Simulation summary

Formula & Space group & Case & Theory & Remark & Result \\
\hline
Fe$_2$PdNi$_6$ & - & thin film exposing the (001) face, around 7 Å in thickness, indices relative to the ordered structure's axes, outermost Ni exchanged for Pt & DFT-LDA & - & density of electronic states g(E) within roughly 0.2 eV on either side of the Fermi level 1.083 states/eV per atom; degree of spin polarisation around E$_F$ -65.59 %; largest atomic spin magnetic moment 2.921 μ_B \\
(10-10) BaMgAu surface & No. 189 & d$_{slab}$ = 14.0 Å & GGA-PBEsol & - & density of electronic states g(E) within roughly 0.2 eV on either side of the Fermi level 0.763 states/eV per atom \\
La$_5$PAs$_4$ & No. 71 & - & HSE & - & density of electronic states g(E) within roughly 0.2 eV on either side of the Fermi level 0.036 states/eV per atom \\
(110) HfPtNiIn surface & No. 216 & d$_{slab}$ = 11.3 Å & MS-PBEl & - & density of electronic states g(E) within roughly 0.2 eV on either side of the Fermi level 0.564 states/eV per atom \\
GeSi3C3Sn & Amm2 & (010) surface, 13.8 Å film & r2SCAN+SOC & doubtful & density of electronic states g(E) within roughly 0.2 eV on either side of the Fermi level 0.269 states/eV per atom \\
(100) PdAgF$_4$ surface & No. 12 & d$_{slab}$ = 7.1 Å & r²SCAN & - & density of electronic states g(E) within roughly 0.2 eV on either side of the Fermi level 0.201 states/eV per atom \\
MnRuCoSi & F-43m & (110) surface, 8.1 Å film & r²SCAN & - & density of electronic states g(E) within roughly 0.2 eV on either side of the Fermi level 0.652 states/eV per atom; degree of spin polarisation around E$_F$ 39.44 %; largest atomic spin magnetic moment 3.722 μ_B \\
(10-11) Ir surface & No. 166 & d$_{slab}$ = 11.7 Å & vdW-DF-C09 & - & density of electronic states g(E) within roughly 0.2 eV on either side of the Fermi level 1.270 states/eV per atom \\
(001) LaBi$_2$Sb$_2$ surface & No. 63 & d$_{slab}$ = 4.7 Å & HSE & - & density of electronic states g(E) within roughly 0.2 eV on either side of the Fermi level 0.290 states/eV per atom \\
(10-10) Mg$_2$Ga surface & No. 189 & d$_{slab}$ = 6.7 Å & HSE & doubtful & density of electronic states g(E) within roughly 0.2 eV on either side of the Fermi level 0.218 states/eV per atom \\
Sc2Ge & P4/nmm & (101) surface, 10.6 Å film & GGA-PBEsol & - & density of electronic states g(E) within roughly 0.2 eV on either side of the Fermi level 1.371 states/eV per atom \\
Nb$_8$Pt & - & thin film exposing the (110) face, approximately 14 Å thick & GGA-PBEsol & - & density of electronic states g(E) within roughly 0.2 eV on either side of the Fermi level 1.056 states/eV per atom \\
(010) Co$_2$PtNi$_4$ surface & No. 44 & d$_{slab}$ = 5.2 Å & GGA-PBEsol & - & density of electronic states g(E) within roughly 0.2 eV on either side of the Fermi level 1.416 states/eV per atom; degree of spin polarisation around E$_F$ -71.32 %; largest atomic spin magnetic moment 1.944 μ_B \\
(110) BaZnIn$_4$ surface & No. 63 & d$_{slab}$ = 9.0 Å & DFT-LDA & doubtful & density of electronic states g(E) within roughly 0.2 eV on either side of the Fermi level 0.403 states/eV per atom \\
(100) FeCo$_5$Ni$_2$ surface & No. 139 & d$_{slab}$ = 6.9 Å & r²SCAN & - & density of electronic states g(E) within roughly 0.2 eV on either side of the Fermi level 0.883 states/eV per atom; degree of spin polarisation around E$_F$ -69.25 %; largest atomic spin magnetic moment 3.188 μ_B \\
Sc$_2$HfGe$_2$ & No. 127 & - & HSEsol & - & density of electronic states g(E) within roughly 0.2 eV on either side of the Fermi level 0.577 states/eV per atom \\
(110) Zr$_6$N$_5$ surface & No. 12 & d$_{slab}$ = 13.9 Å & HISS & - & density of electronic states g(E) within roughly 0.2 eV on either side of the Fermi level 0.344 states/eV per atom \\
Sc$_5$SnBi$_4$ & No. 87 & - & GGA-PBEsol & - & density of electronic states g(E) within roughly 0.2 eV on either side of the Fermi level 0.319 states/eV per atom \\
BaZn & - & thin film exposing the (110) face, approximately 11 Å thick & optB88-vdW & - & density of electronic states g(E) within roughly 0.2 eV on either side of the Fermi level 0.738 states/eV per atom \\
CaYPt4In2 & P-6m2 & (11-20) surface, 4.5 Å film & GGA-PBEsol & - & density of electronic states g(E) within roughly 0.2 eV on either side of the Fermi level 0.516 states/eV per atom \\
(100) Ir$_2$PdSi$_2$ surface & No. 127 & d$_{slab}$ = 10.5 Å & r2SCAN+SOC & - & density of electronic states g(E) within roughly 0.2 eV on either side of the Fermi level 0.439 states/eV per atom \\
(010) Y$_3$RhPd$_2$InSn$_2$ surface & No. 38 & d$_{slab}$ = 6.6 Å & r²SCAN & doubtful & density of electronic states g(E) within roughly 0.2 eV on either side of the Fermi level 0.461 states/eV per atom \\
(11-20) KPtF$_6$ surface & No. 148 & d$_{slab}$ = 3.7 Å & DFT-LDA & - & density of electronic states g(E) within roughly 0.2 eV on either side of the Fermi level 1.667 states/eV per atom \\
(100) Y$_2$Rh$_2$Zn surface & No. 15 & d$_{slab}$ = 9.5 Å & optB88-vdW & - & density of electronic states g(E) within roughly 0.2 eV on either side of the Fermi level 0.637 states/eV per atom \\